DFT results

Formula	System	Theory	Remark	Result
β-Si$_{3}$N$_{4}$(0001) surface terminated with 6.0 NH$_{2}$ and 6.0 NH per nm²	band of the wag of NH2 bonded to Hf and N (mixed with the N-N stretch of NH2 bonded to Hf and N; one mode per cell) at the reacting site after the step N-HfCl3* + N2H4 → N-HfCl2(NHNH2)* + HCl (earlier: HfCl4 binds at N-H and loses Cl as HCl), 1.5 nm² surface cell	GGA-PBEsol	not checked against measurements; the product may have lower forms	infrared intensity per cell for polarization perpendicular to the surface 61 km/mol
alpha-cristobalite SiO$_{2}$ (101) surface carrying 4.9 × 10¹⁴ single silanols/cm²	band of the O-H stretch of hydrogen-bonded OH bonded to Si (one mode per cell) at the reacting site before the step O-HfCl2(OH)* + H2O → O-HfCl(OH)2* + HCl (earlier: HfCl4 binds at O-H and loses Cl as HCl, then H2O replaces the grafted group's Cl with OH, releasing HCl), 1.6 nm² surface cell	GGA-PBEsol	not checked against measurements	infrared intensity per cell for polarization perpendicular to the surface 330 km/mol
Ru(0001) covered by a quarter monolayer of hcp-hollow O in a (2×2) structure	band of the skeletal bend at C bonded to three C and Pt (mixed with the skeletal bend at CH bonded to two C and Pt; the higher in wavenumber of 2 such; one mode per cell) at the reacting site after the step Pt(MeCp)Me3 → Pt(MeCp)Me2* + Me*, 1.0 nm² surface cell	rev-vdW-DF2	not checked against measurements; the product may have lower forms	infrared intensity per cell for polarization perpendicular to the surface 0.7 km/mol
amorphous InGaZnO4 with 6.9 OH per nm²	band of the bend of OH bonded to Ga and In (the 3rd highest in wavenumber of 3 such; one mode per cell) at the reacting site after the step O-H* + MoO2Cl2 → O-MoO2Cl* + HCl, 1.2 nm² cell	r²SCAN+rVV10	not checked against measurements; one small patch, and a learned potential made the glass; the product may have lower forms	infrared intensity per cell for polarization perpendicular to the surface 4.1 km/mol
H-passivated Si(100)-2×1 surface made up of H–Si–Si–H dimers	band of the bend of SiH bonded to three Si (8 modes per cell) at the reacting site before the step Si-H* + RuCp2 → Si-Ru(C5H5)* + CpH, 1.2 nm² surface cell	rev-vdW-DF2	not checked against measurements	infrared intensity per cell for polarization perpendicular to the surface 0.9 km/mol
hydroxylated monoclinic HfO$_{2}$($\bar{1}$11) slab carrying 2.3 bridging and 2.3 terminal OH groups per square nanometer	band of the skeletal bend at S bonded to C and three O (the lower in wavenumber of 2 such; 2 modes per cell) at the reacting site after the step OH* + MeSO3H → O3SMe* + H2O, 1.3 nm² surface cell	GGA-PBEsol	not checked against measurements; the product may have lower forms; rough, from few k-points	infrared intensity per cell, sum of the two in-plane polarizations 33 km/mol
hydroxylated α-Al$_{2}$O$_{3}$(0001) slab bearing 15.3 bridging OH per square nanometer of surface	band of the O-H stretch of weakly hydrogen-bonded OH bonded to two Al (the lower in wavenumber of 2 such; 2 modes per cell) at the reacting site after the step Ru(chd)(CO)3 → Ru(chd)(CO)2* + CO (chd = 1,3-cyclohexadiene), 1.4 nm² surface cell	rev-vdW-DF2	not checked against measurements; the product may have lower forms	infrared intensity per cell for polarization perpendicular to the surface 130 km/mol
pristine Ir(111)	band of the rock of CH2 bonded to C and Ir (mixed with the rock of CH3 bonded to C; one mode per cell) at the reacting site before the step ZnEt* → Zn* + Et* (earlier: ZnEt2 dissociates at its bond to Et), 1.0 nm² surface cell	r²SCAN+rVV10	not checked against measurements; noisy force constants	infrared intensity per cell for polarization perpendicular to the surface 0.0 km/mol